Computed values

compound; space group; system; method; remark; result
Sn₂GeO₆; No. 136; Sb_Sn; a hydrogen-like model (on r2SCAN's band mass); a hydrogen-like estimate; "defect's donor level, below the conduction-band bottom 0.02 eV; defect's deepest level, from the nearer band edge 0.02 eV"
AlNbNa₄As₄; No. 23; Hᵢ; r2SCAN, against HSE06's band edges; -; "defect's donor level, below the conduction-band bottom 0.48 eV; defect's acceptor level, above the valence-band top 0.70 eV; defect's deepest level, from the nearer band edge 0.48 eV; formation energy of interstitial H⁺ at the valence-band top, from H2 gas 0.87 eV"
SnAl₄In₃Zn₃SbN₁₂; No. 1; V_N; a hydrogen-like model (on r2SCAN's band mass); a hydrogen-like estimate; defect's donor level, below the conduction-band bottom 0.02 eV
Be4AlSi2C4N; P3m1; interstitial H; r2SCAN, against HSE06's band edges; -; "defect's donor level, below the conduction-band bottom 1.08 eV; defect's acceptor level, above the valence-band top 1.05 eV; defect's deepest level, from the nearer band edge 1.05 eV; formation energy of interstitial H⁺ at the valence-band top 1.16 eV"
Ca₄Ba₃H₁₂BrCl; No. 107; Na_Ca; a hydrogen-like model (on r2SCAN's band mass); a hydrogen-like estimate; "defect's donor level, below the conduction-band bottom 0.10 eV; defect's deepest level, from the nearer band edge 0.10 eV"
TeS; No. 152; Hᵢ; r2SCAN+rVV10, against HSE06's band edges; -; "defect's donor level, below the conduction-band bottom 0.57 eV; defect's acceptor level, above the valence-band top 0.64 eV; defect's deepest level, from the nearer band edge 0.57 eV; formation energy of interstitial H⁺ at the valence-band top 0.80 eV"
Al₃InSb₄; No. 121; Hᵢ; r2SCAN, against HSE06's band edges; -; "defect's donor level, below the conduction-band bottom 0.98 eV; defect's acceptor level, above the valence-band top 0.62 eV; defect's deepest level, from the nearer band edge 0.62 eV; formation energy of interstitial H⁺ at the valence-band top 1.32 eV"
wolframite-type ScTaO4; P2/c; interstitial Cl; r2SCAN, against HSE06's band edges; -; "defect's donor level, below the conduction-band bottom 3.10 eV; defect's acceptor level, above the valence-band top 2.70 eV; defect's deepest level, from the nearer band edge 2.70 eV"
orthorhombic strontium stannate; No. 62; Clᵢ; r2SCAN, against HSE06's band edges; -; "defect's donor level, below the conduction-band bottom 1.44 eV; defect's deepest level, from the nearer band edge 1.44 eV"
BeZn₃Te₄; No. 121; Hᵢ; r2SCAN+rVV10, against HSE06's band edges; -; "defect's donor level, below the conduction-band bottom 1.90 eV; defect's acceptor level, above the valence-band top 0.89 eV; defect's deepest level, from the nearer band edge 0.89 eV; formation energy of interstitial H⁺ at the valence-band top 1.31 eV"
Be₄CdTe₅; No. 31; Hᵢ; r2SCAN, against HSE06's band edges; -; "defect's donor level, below the conduction-band bottom 1.46 eV; defect's acceptor level, above the valence-band top 0.39 eV; defect's deepest level, from the nearer band edge 0.39 eV; formation energy of interstitial H⁺ at the valence-band top, from H2 gas 1.59 eV"
spinel magnesium orthosilicate; -; Naᵢ; r2SCAN, against HSE06's band edges; -; "defect's donor level, below the conduction-band bottom 1.23 eV; defect's deepest level, from the nearer band edge 1.23 eV"
Ba3Al3TaSi2O14; P321; interstitial H; r2SCAN, against HSE06's band edges; -; "defect's donor level, below the conduction-band bottom 1.99 eV; defect's acceptor level, above the valence-band top 4.15 eV; defect's deepest level, from the nearer band edge 1.99 eV; formation energy of interstitial H⁺ at the valence-band top, from H2 gas -2.06 eV"
CdCu₂SiSe₄; No. 121; Hᵢ; r2SCAN, against HSE06's band edges; -; "defect's donor level, below the conduction-band bottom 0.61 eV; defect's acceptor level, above the valence-band top 0.90 eV; defect's deepest level, from the nearer band edge 0.61 eV; formation energy of interstitial H⁺ at the valence-band top 1.02 eV"
Lu2SiO5; P21/c; interstitial Cu; r2SCAN, against HSE06's band edges; -; "defect's donor level, below the conduction-band bottom 1.48 eV; defect's acceptor level, above the valence-band top 4.87 eV; defect's deepest level, from the nearer band edge 1.80 eV"
BeSiB2As4; I-4; interstitial H; r2SCAN, against HSE06's band edges; -; "defect's donor level, below the conduction-band bottom 0.74 eV; defect's acceptor level, above the valence-band top 0.71 eV; defect's deepest level, from the nearer band edge 0.71 eV; formation energy of interstitial H⁺ at the valence-band top 1.72 eV"
Cu₂IBr; No. 122; Hᵢ; r2SCAN+rVV10, against HSE06's band edges; -; "defect's donor level, below the conduction-band bottom 2.22 eV; defect's acceptor level, above the valence-band top 1.21 eV; defect's deepest level, from the nearer band edge 1.21 eV; formation energy of interstitial H⁺ at the valence-band top 1.02 eV"
Zr₃GeO₈; No. 121; Cuᵢ; r2SCAN, against HSE06's band edges; -; "defect's donor level, below the conduction-band bottom 0.95 eV; defect's acceptor level, above the valence-band top 4.77 eV; defect's deepest level, from the nearer band edge 2.49 eV"
Nb₂TeSe₃I₄; No. 2; Hᵢ; r2SCAN+rVV10, against HSE06's band edges; -; "defect's donor level, below the conduction-band bottom 0.98 eV; defect's acceptor level, above the valence-band top 0.66 eV; defect's deepest level, from the nearer band edge 0.51 eV"
TaCu₂AgTe₂Se₂; No. 35; Hᵢ; r2SCAN, against HSE06's band edges; -; "defect's donor level, below the conduction-band bottom 1.23 eV; defect's acceptor level, above the valence-band top 0.84 eV; defect's deepest level, from the nearer band edge 0.84 eV; formation energy of interstitial H⁺ at the valence-band top 1.44 eV"
Cd₃MgSb₈Si₂Br₁₆; No. 156; Hᵢ; r2SCAN+rVV10, against HSE06's band edges; -; "defect's donor level, below the conduction-band bottom 0.99 eV; formation energy of interstitial H⁺ at the valence-band top 1.31 eV"
BeMg₂PCl₃; No. 164; Hᵢ; r2SCAN+rVV10, against HSE06's band edges; -; "defect's donor level, below the conduction-band bottom 1.50 eV; defect's acceptor level, above the valence-band top 0.91 eV; defect's deepest level, from the nearer band edge 0.91 eV; formation energy of interstitial H⁺ at the valence-band top, from H2 gas 1.54 eV"
In₂HgCu₂S₅; No. 8; Hᵢ; a hydrogen-like model (on r2SCAN's band mass); a hydrogen-like estimate; "defect's donor level, below the conduction-band bottom 0.01 eV; defect's deepest level, from the nearer band edge 0.01 eV"
beta-dicalcium silicate; No. 14; Cuᵢ; r2SCAN, against HSE06's band edges; -; "defect's donor level, below the conduction-band bottom 1.44 eV; defect's acceptor level, above the valence-band top 5.20 eV; defect's deepest level, from the nearer band edge 1.95 eV"